According to rev-vdW-DF2//r2SCAN+rVV10, the reaction CH2* → CH* + H* (decomposition of an adsorbed fragment; the group's H moves to a surface Si atom that is two bonds from its site) bridging the two atoms of one dimer (Si and Si) on otherwise clean Si0.5Ge0.5(001)-(2×1) strained to the Si lattice constant (−2.0%) (2.36 nm² surface cell) (remark: not checked against measurements; one random arrangement of the alloy) has an energy of reaction of 0.42 eV and a ΔE to the best-site product found of 0.41 eV. At the r2SCAN+rVV10 level, the reaction O-Al(OH)(OiPr)* + H2O → O-Al(OH)2* + iPrOH (co-reactant's ligand exchange; following O-H* + AlMe2(OiPr) → O-AlMe(OiPr)* + CH4 and then O-AlMe(OiPr)* + H2O → O-Al(OH)(OiPr)* + CH4; the grafted Al is bonded to one O and one OH of the surface) on (101) face of α-cristobalite (SiO2) bearing 4.9 single silanols (≡Si–OH) per square nanometre (1.63 nm² supercell) shows an energy of the slab's highest occupied state with respect to vacuum prior to reaction of -6.87 eV, an E_LUMO − E_vac of the slab before reaction of -1.35 eV and an outward dipole change Δμ per cell (TS − initial surface) of 0.10 e Å. At the rev-vdW-DF2 level, a bilayer of GaSe-type Ga2SSe (S-Ga-Ga-Se from the bottom) in AbbA BaaB stacking (anion positions in capital letters, lowest atomic plane first) (remark: not checked against measurements) shows a calculated energy gap of 1.6 eV. According to r2SCAN+rVV10, a single P adatom on uncoated MgO(100) has an adatom–O bond length (shortest) at the most stable site of 1.77 Å, an adatom height at the lowest-energy site, relative to the outermost atom of the clean surface of 1.78 Å, a QTAIM (Bader) charge at the minimum-energy site of -0.16 e and an absolute value of the Hirshfeld-projected spin moment on the adatom, most stable site of 0.71 μB. According to r2SCAN+rVV10, SiH(NMe2)3 adsorbed on bare monoclinic HfO2(001) (molecular adsorbate, areal density 0.95 nm⁻²) (remark: the surface is metastable, as it has a lower form; at best metastable, as a reacted form is lower in r2SCAN+rVV10; a bond of the surface opens) has a net Bader charge of the adsorbate of 0.25 e and a shift in the local vacuum level above the surface upon adsorption of -0.94 eV. According to DD-PBE0 on HSE06 geometries, Fe replacing Ga next to S replacing N in hexagonal GaN (charge +1, spin 5/2, about C3v symmetry, nucleus: Ga with 4 N at 1.94 to 1.96 Å, 3.23 Å from the atom with the most spin, mean of 6 alike) has a CQ(⁶⁹Ga) of -5.43 MHz and a site spin magnetisation (Voronoi-cell integration) of 0.011 electrons. At the optB88-vdW//rev-vdW-DF2 level, the reaction NiH(tmeda)Cl* → Ni(tmeda)Cl* + H* on Ni(111) (tmeda: tetramethylethylenediamine) (remark: this method puts whole depositions too far uphill) shows a reaction energy with each species adsorbed separately of -0.02 eV. According to PBEsol ΔSCF on HSE06 geometries, an Al atom (bonded to 4 O at 1.76 to 1.82 Å; 2.7 Å from the defect's centre; 3.1 Å into the amorphous Al2O3 from the interface) at an O vacancy (charge +2; 4.2 Å into the amorphous Al2O3 from the interface) in a stack of a-ZrO2/a-Al2O3 stack (remark: atoms' shifts narrowly missed their lab check; one small model of the interface; includes a wider rearrangement of the stack; the frozen core made Al's shifts 12% off in test molecules) has a core-level shift (CLS) of Al 2p from its mean binding energy inside the pristine (defect-free) amorphous Al2O3 of 0.23 eV, an initial-state (IS) core-level shift ΔEIS of Al 2p, with the mean binding energy inside the defect-free amorphous Al2O3 taken as zero of 0.31 eV and a final-state term in ΔEB(Al 2p), taking the interior mean of the defect-free amorphous Al2O3 as zero of -0.08 eV. According to RPBE on rescaled r2SCAN geometries, an isolated 1.13 nm thick (110) slab of cubic zirconium nitride (ZrN) (Fm-3m) (7-atomic-layer film with current flowing along [1-10] at 300 K) (remark: not checked against measurements) has a G_ball/W of 11.2 G₀/nm, a ballistic conductance per unit cross-sectional area of 0.758 ×10¹⁵ S/m², a ratio of ballistic conductance per cross-sectional area to that of the bulk of 0.681, a σ/σ_bulk (same constant τ) of 0.407 and a G↑/(G↑ + G↓) in the ballistic limit (↑ = majority spin) of 55 %. According to HSE06, C replacing O next to Ga replacing Al in corundum (Al2O3) (charge +3, spin 1/2, about C1 symmetry, nucleus: O with 1 C at 1.42 Å and 3 Al at 1.95 to 2.08 Å, 1.42 Å from the atom with the most spin) has a ¹⁷O HFC principal value Aii (lowest in magnitude) of 3.87 MHz, an intermediate-magnitude principal value of the ¹⁷O hyperfine tensor of 5.24 MHz, an oxygen-17 hyperfine interaction tensor eigenvalue farthest from zero of -37.6 MHz and an A_iso^core(¹⁷O) of 9.67 MHz. According to ωB97M-V//ωB97X-D3(BJ), gaseous Co(Me-amd)(C2H5) (Me-amd: N,N'-dimethylacetamidinate) (remark: a ground state's spin is unsure) has a doublet energy relative to the quartet state of 26.5 kJ mol⁻¹. At the r2SCAN+rVV10//rev-vdW-DF2 level, the reaction Si(CH3)(N(CH3)2)* → SiN(CH3)2* + CH3* on W(110) (remark: the same calculation in rev-vdW-DF2 missed its lab check) shows a barrier height from the adsorbed reactant to the transition state of 1.04 eV. At the PBE0-D3(BJ)/SMD//B3LYP-D4 with no outer waters level, the aqueous conversion of [Ce(C4H5NO4)(H2O)6]⁺ (tricapped trigonal prismatic, doublet, ligand bound by 1 amine N and 2 carboxyl O) to [Ce(C4H6NO4)(OH)(H2O)5]⁺ (capped octahedral, doublet, ligand bound by 1 carboxyl O, protonated at amine N) (balanced by liquid water; ligand, in any protonation state: iminodiacetate) (remark: not checked against measurements; a structure keeps a stray imaginary mode) shows a standard Gibbs energy difference (products − reactants) at 25 °C of 27.7 kJ mol⁻¹. According to ωB97M-V/SMD//B3LYP-D4, the aqueous cleavage of the Si-O bond of Si(OH)3-OAs(OH)2 (a cluster model of arsenic-doped oxide) by HF2⁻ with NH4⁺ (reactants plus 3 explicit H2O, preformed etchant complex conc. 1 M, associative mechanism) (remark: this method missed its lab check) has a ΔE_elec of the product complex vs. separated reactants of -71.1 kJ mol⁻¹. According to r²SCAN, a single Cl atom inserted into amorphous TaC (in one cell, at the most stable site, with nearby atoms Ta 2.57, Ta 2.57, Ta 2.60, Ta 2.61, C 2.84, C 2.90 Å away) (remark: a most stable site has a host atom moved to another place, and a lower one may have been missed; a learned potential made the glass) has a Bader atomic charge q(Cl) of -0.74 e, an approx. partial volume V_Cl of 13.7 Å^3 and a displacement of the most displaced host atom (Ta) of 2.87 Å. According to r²SCAN, antipolar Pbca ZrO2 co-doped with 6.25% La on the cation sublattice and 3.12% H on the anion sublattice (0 GPa, Zr30La2O62H2 quasirandom supercell, single configuration) (remark: not checked against measurements) has a calculated energy gap (counting any defect levels) of 4.2 eV. At the r²SCAN level, an O atom (neighbours Ga at 1.93 Å (which has 4 O), Ga at 1.94 Å (4 O), In at 2.33 Å (5 O), In at 2.41 Å (5 O); 2.8 Å from the defect) at an O vacancy (charge +2; the missing O was bonded to 3 Ga; nearest metals Ga at 1.7 Å, Ga at 2.3 Å, Ga at 2.3 Å, Ga at 3.4 Å and Ga at 3.6 Å) in non-crystalline In–Ga–Zn oxide with [In]:[Ga]:[Zn] = 1:4:1 (remark: not checked against measurements; a learned potential made the glass; without the cell's charged background, about 0.2 eV higher per unit of positive charge; with the core hole its sign may differ) shows an initial-state O 1s core-level binding energy shift relative to the O average in the defect-free film of 1.01 eV and a change in the atom's initial-state O 1s binding energy on introducing the defect of 0.77 eV. At the ωB97X-D3(BJ) level, the entrance-channel complex of the protolysis MoF5(g) + HN(CH3)2(g) → Mo(N(CH3)2)F4(g) + HF(g) (S = 1/2) shows a r(Mo–F) of the scissile bond of 1.83 Å, a bond order (Mayer) of the Mo–F bond broken on going from reactants to products of 0.92, a r(H–N) of the scissile bond of 1.02 Å, a bond order (Mayer) of the H–N bond broken on going from reactants to products of 0.94, a Mo-N bond distance (bond that forms during the reaction) of 2.25 Å and a MBO(Mo–N) for the bond formed during the reaction of 0.51. At the r²SCAN level, an O atom (bonded to 4 In; 3.15 Å from the defect) at an O vacancy (charge 0; the missing O was bonded to 2 In and 1 Ga; nearest metals Ga at 1.6 Å, In at 2.0 Å, In at 2.3 Å, In at 3.6 Å and In at 3.7 Å) in amorphous In-Ga oxide (In:Ga = 1:1) (remark: such values missed their lab check; a learned potential made the glass) shows a ¹⁷O quadrupolar coupling constant C_Q of -1.65 MHz and an asymmetry parameter η of the electric field gradient tensor of 0.62. At the r2SCAN+rVV10 level, the (001) surface of SnO (P4/nmm) (litharge structure, 19.1 Å slab, relaxed in the 1×1 cell, cut between atomic planes 2.48 Å apart, with Sn outermost on both sides, for the outermost Sn atom) shows an atomic displacement along the outward surface normal from the bulk-truncated position of 0.02 Å, an in-plane displacement from the bulk position of 0.00 Å, a net Bader charge of 1.34 e and a shortest tin-oxygen distance of 2.225 Å. According to r2SCAN+rVV10 on rescaled r2SCAN geometries, H trapped at a vacancy of N in Ta4N5 (I4/m) (the lowest of the inequivalent N sites, H next to 5 Ta, including the vacancy's formation, H taken from H2 gas, removed N referred to the pure element) (remark: not checked against measurements) has a solution energy E_sol excluding zero-point energy of 2.71 eV and a solution energy including r2SCAN zero-point energy of 2.73 eV. At the RPBE on r2SCAN+rVV10 geometries level, a shorted FeCAP made of (001)-oriented Pca21 Hf0.5Zr0.5O2 and (111)-oriented, nitrogen-terminated TiN electrodes (8 cation planes thick, ordered alloy, rock-salt TiN strained to fit the film, abrupt single-domain model, polarization counted from cubic fluorite, with 1/2 O added and 1/2 H added for each outermost cation at its top interface, polarized away from the top interface) (remark: not checked against measurements; an electrode reconstructed; an electrode reconstructed in the reference capacitor) shows a ΔΦBn (top interface, vs. stoichiometric interface) of 0.53 eV. According to rev-vdW-DF2, RuF5* on CsCl-structured RuSi(110), Ru/Si-terminated, precovered with 10.3 H nm⁻² (surface cell area 0.97 nm²) (remark: the layer rearranges into a higher form than its reference, and a lower one may exist; it may split as it lands) has a shortest Ru(adsorbate)–Ru(surface) bond length of 2.50 Å, a nearest-neighbour F_ads–Si_surf distance of 1.69 Å and a longest intra-adsorbate Ru-F bond length of 2.36 Å. At the r²SCAN level, an O atom (bonded to 1 Ga and 2 Zn; 2.88 Å from the defect) at an O vacancy holding one H (charge +1; as H on metal; the missing O was bonded to 3 Ga; nearest metals Ga at 1.6 Å, Ga at 2.2 Å, Ga at 2.7 Å, Zn at 3.2 Å and Ga at 3.5 Å) in amorphous Ga-Zn oxide (Ga:Zn = 2:1) (remark: not checked against measurements; a learned potential made the glass; without the cell's charged background, about 0.2 eV higher per unit of positive charge; with the core hole its sign may differ) shows an initial-state O 1s core-level binding energy shift relative to the O average in the defect-free film of -0.55 eV and a change in the atom's initial-state O 1s binding energy on introducing the defect of -0.12 eV.